DFT results

compound, symmetry, theory, electronic DOS in a window of about ±0.2 eV centered on the Fermi energy [states/eV per atom]
OsNi5, "Cmmm, orthorhombic", LDA, 1.398